Simulation summary

With MACE-MPA-0+D3(BJ) (machine-learned potential), we obtain for La3BiO3 (C2/m, No. 12) a K_0 of 81 GPa. Calculations on a H-on-O substitution (HO) in BaMnCO3F2 (P63/m, No. 176) (sublattice concentration 1/18) with HSE06 yield an a of 4.901 Å, a lattice constant c of 10.19 Å, a mean nearest-neighbor distance d_NN of the dopant site of 1.080 Å and a relative change in volume per atom of -0.089 %. With r2SCAN+D3(BJ), we obtain for a Se-on-Te substitution (SeTe) (site 4 of 4) in HfSnTe4 (Cmc21, No. 36) (sublattice concentration 1/24) an a of 4.053 Å, a b-axis length of 16.42 Å, a lattice constant c of 11.42 Å, a mean dopant–neighbour distance over the 3 closest atoms of 2.689 Å and a relative change in volume per atom of -0.388 %. Calculations on a Si-on-Ga substitution (SiGa) (next to 4 N) in Ga2NP (R3m, No. 160) (sublattice concentration 1/16) with BEEF-vdW yield a substitutional energy of -0.04 eV. With HSE06, we obtain for a (001) thin film of Fe2Pd6Ag (thickness: approx. 8 Å, indexing: ordered cell, substitution: Mn for outermost Fe) a density of states within about 0.2 eV of the Fermi energy of 0.307 states/eV per atom, a spin polarization P close to the Fermi level of -35.44 % and a maximum spin magnetic moment on a single atom of 4.494 Bohr magnetons. Calculations on the (010) surface of CrAs2 (Cmc21, No. 36) (17.0 Å thin film) with MS-B86bl yield a work function φ of 4.80 eV. With r²SCAN, we obtain for a neutral Rh-on-La antisite (RhLa) in LaRuRhAs2 (I-4m2, No. 119) (25-atom supercell) an average outward relaxation of the first-neighbor shell around the defect of 0.010 Å and a maximum host-atom displacement of 0.177 Å. Calculations on S substituting for Te in Zr3Te (P4/mmm) (1 in 8) with PET-MAD-S 1.6 (machine-learned potential) yield a substitutional energy of -0.15 eV. With r2SCAN+SOC, we obtain for a Mg-on-Ti substitution (MgTi) in ordered Zr0.5Ti0.5Fe (P4/mmm, No. 123) (sublattice concentration 1/8) a density of states within about 0.4 eV of the Fermi energy of 0.301 states/eV per atom. With OFR2, we obtain for the (001) surface of La2PdAl2 (C2/m) (9.2 Å film) a density of states within about 0.2 eV of the Fermi energy of 1.059 states/eV per atom. With HSE06, we obtain for the (100) surface of Na2CrO4 (I-42m, No. 121) (8.3 Å thin film) an ionization potential (IP) of 7.92 eV. Calculations on ZrTi3Pt4Pd8 (I4/mmm, No. 139) with HSE06 yield a calculated band gap of 0.00 eV.